crystal & symmetry & system & method & remark & result \\
\hline
FeCoNi$_{3}$ & Cmcm, no. 63 & (010) surface, film thickness 17.3 Å & WC & - & electronic density of states near the Fermi level (within about 0.2 eV) 0.972 states/eV per atom; degree of spin polarisation around E$_{F}$ -65.77 %; maximum atom-resolved spin moment 2.682 Bohr magnetons \\
Mg$_{8}$Ag$_{6}$Sn & R-3, no. 148 & (11-20) surface, film thickness 8.0 Å & optPBE-vdW & doubtful & electronic density of states near the Fermi level (within about 0.2 eV) 0.358 states/eV per atom \\